## Cs2PdBrCl5 [I4mm]
r2SCAN+rVV10 results
NN Pd–Cl separation: 2.34 Å
NN Pd–Br separation: 2.47 Å
NN Cs–Cl separation: 3.59 Å

## Rb$_{2}$NpO$_{4}$ [#139]
r²SCAN results
NN Np–O separation: 1.91 Å
NN Rb–O separation: 2.92 Å

## ZrZnGaAl [#47]
r²SCAN results
NN Zn–Al separation: 2.85 Å
NN Zr–Ga separation: 2.85 Å

## PdZnInGa [#107]
r²SCAN results
NN Pd–Ga separation: 2.60 Å
NN Pd–Zn separation: 2.66 Å
NN In–Ga separation: 2.70 Å

## LiInThBr$_{6}$ [#163]
r2SCAN+rVV10 results
NN Li–Br separation: 2.75 Å
NN Th–Br separation: 2.85 Å
NN In–Br separation: 3.22 Å

## La5RuTe4 [I4/m]
r2SCAN+rVV10 results
NN La–Ru separation: 2.75 Å
NN La–Te separation: 3.21 Å

## KPuVCl6 [P-31c]
r2SCAN+U+rVV10 results
NN V–Cl separation: 2.50 Å
NN Pu–Cl separation: 2.73 Å
NN K–Cl separation: 3.07 Å

## In$_{2}$Ga$_{2}$Sn [#127]
r²SCAN results
NN Ga–Ga separation: 2.59 Å
NN In–Ga separation: 2.95 Å
NN Ga–Sn separation: 2.96 Å

## La$_{2}$Au$_{4}$InSi$_{3}$ [#115]
r²SCAN results
NN Au–Si separation: 2.44 Å
NN Au–In separation: 2.72 Å
NN La–Si separation: 3.30 Å

## (NO$_{2}$)OsF$_{6}$ [#65]
r2SCAN+rVV10 results
NN N–O separation: 1.11 Å
NN Os–F separation: 1.88 Å

## Li$_{2}$UN$_{2}$ [#164]
r²SCAN results
NN Li–N separation: 2.07 Å
NN U–N separation: 2.38 Å

## BaCa2Ga2 [I4/mmm]
r²SCAN results
NN Ga–Ga separation: 2.46 Å
NN Ca–Ga separation: 3.18 Å
NN Ba–Ga separation: 3.82 Å

## CsRaNbS$_{4}$ [#11]
r2SCAN+rVV10 results
NN Nb–S separation: 2.26 Å
NN Ra–S separation: 3.25 Å
NN Cs–S separation: 3.56 Å

## NiBi [#63]
r²SCAN results
NN Ni–Ni separation: 2.52 Å
NN Ni–Bi separation: 2.81 Å

## trigonal LiPbNpCl6 [P-31c]
r2SCAN+rVV10 results
NN Li–Cl separation: 2.57 Å
NN Np–Cl separation: 2.74 Å
NN Pb–Cl separation: 2.89 Å

## FrFeSe$_{2}$ [#15]
r2SCAN+rVV10 results
NN Fe–Se separation: 2.36 Å
NN Fr–Se separation: 3.71 Å

## Rb$_{2}$HfH$_{6}$ [#40]
r²SCAN results
NN Hf–H separation: 1.91 Å
NN H–H separation: 2.10 Å
NN Rb–H separation: 2.71 Å

## Cr$_{5}$FeRh$_{6}$ [#71]
r²SCAN results
NN Fe–Rh separation: 2.62 Å
NN Cr–Rh separation: 2.63 Å

## K2ZnP2O7 [P42/mnm]
r²SCAN results
NN P–O separation: 1.49 Å
NN Zn–O separation: 1.96 Å
NN K–O separation: 2.63 Å

## LiCu$_{2}$TaSe$_{4}$ [#111]
r2SCAN+rVV10 results
NN Cu–Se separation: 2.43 Å
NN Ta–Se separation: 2.43 Å
NN Li–Se separation: 2.58 Å

## KNiNpSe$_{3}$ [#11]
r2SCAN+rVV10 results
NN Ni–Se separation: 2.38 Å
NN Np–Se separation: 2.85 Å
NN K–Se separation: 3.29 Å

## Dy2Mo3O10(SeO3)2·H2O [P21/m]
r²SCAN results
NN H–O separation: 0.98 Å
NN Se–O separation: 1.68 Å
NN Mo–O separation: 1.73 Å
NN Dy–O separation: 2.16 Å

## K$_{3}$Cr$_{2}$Cl$_{7}$ [#139]
r2SCAN+U+rVV10 results
NN Cr–Cl separation: 2.46 Å
NN K–Cl separation: 3.06 Å

## Tl$_{2}$Pb$_{3}$I$_{8}$ [#12]
r2SCAN+rVV10 results
NN Pb–I separation: 3.14 Å
NN Tl–I separation: 3.46 Å

## Am2O2I [C2/m]
r²SCAN results
NN Am–O separation: 2.27 Å
NN Am–I separation: 3.49 Å

## La$_{2}$FeRhSi$_{4}$ [#38]
r²SCAN results
NN Fe–Si separation: 2.36 Å
NN Rh–Si separation: 2.36 Å
NN Si–Si separation: 2.42 Å
NN La–Si separation: 3.18 Å

## EuAu2 [Imma]
r²SCAN results
NN Au–Au separation: 2.75 Å
NN Eu–Au separation: 3.25 Å

## ordered LaSe$_{0.25}$S$_{0.75}$ [#221]
r2SCAN+rVV10 results
NN La–S separation: 2.96 Å
NN La–Se separation: 2.96 Å

## Cd$_{2}$Al$_{2}$Se$_{5}$ [#4]
r2SCAN+rVV10 results
NN Al–Se separation: 2.37 Å
NN Cd–Se separation: 2.60 Å

## Y2TaCo2 [Immm]
r²SCAN results
NN Co–Co separation: 2.35 Å
NN Ta–Co separation: 2.47 Å
NN Y–Co separation: 2.94 Å

## inverse Heusler Fe$_{2}$NiAl
r²SCAN results
NN Fe–Al separation: 2.47 Å
NN Fe–Fe separation: 2.47 Å
NN Fe–Ni separation: 2.47 Å

## Cs$_{3}$PbCd$_{2}$Br$_{9}$ [#164]
r2SCAN+rVV10 results
NN Cd–Br separation: 2.74 Å
NN Pb–Br separation: 2.93 Å
NN Cs–Br separation: 3.95 Å